DFT results

crystal & space group & system & theory & remark & isotropic ⁹¹Zr HFCC [MHz] \\
\hline
HfZrO$_4$ & Pc, No. 7 & Si incorporated on the Hf sublattice (Si$_{Hf}$), polar orthorhombic phase, Hf and Zr in alternate (001) planes, charge -1, spin 1/2, about C1 symmetry, nucleus: Zr with 7 O at 2.09 to 2.29 Å, 3.34 Å from the atom with the most spin & r²SCAN on HSE06 geometries & the isotropic part is numerically unsure by about 3 MHz; the isotropic part lacks core polarization; in a test radical the isotropic part was over 25% off the all-electron value & -5.93 \\
baddeleyite (ZrO$_2$) & - & Fe incorporated on the Zr sublattice (Fe$_{Zr}$), charge -1, spin 5/2, about C1 symmetry, nucleus: Zr with 7 O at 2.03 to 2.31 Å, 3.83 Å from the atom with the most spin & HSE06 & hardly checked against measurements for such a metal; the isotropic part is numerically unsure by about 3 MHz; the isotropic part lacks core polarization & -3.48 \\
diamond cubic Si & - & interstitial Zr atom (Zr$_{i}$), charge 0, spin 1, about C3v symmetry, nucleus: Zr with 10 Si at 2.48 to 2.83 Å, part of the defect and with the most spin & DD-PBE0 on HSE06 geometries & hardly checked against measurements for such a metal; the ground state is unsure; not fully relaxed; much of the isotropic part may be the PAW potential's error; the isotropic part is numerically unsure by about 3 MHz; the orbital term is left out, and may be large; the isotropic part lacks core polarization & 22.4 \\
β-Si3N4 & P63/m & Zr on Si's site, charge -1, spin 1/2, about Cs symmetry, nucleus: Zr with 5 N at 2.02 to 2.70 Å, part of the defect and with the most spin & PBEsol on HSE06 geometries & hardly checked against measurements for such a metal; much of the isotropic part may be the PAW potential's error; the isotropic part is numerically unsure by about 3 MHz; the orbital term is left out, and may be large; the isotropic part lacks core polarization & 25.5 \\
ZrSiO4 & I41/amd & N on O's site, charge 0, spin 1/2, about Cs symmetry, nucleus: Zr with 7 O at 2.13 to 2.33 Å and 1 N at 2.28 Å, 2.28 Å from the atom with the most spin & PBEsol on HSE06 geometries & the isotropic part is numerically unsure by about 3 MHz; the isotropic part lacks core polarization & 8.60 \\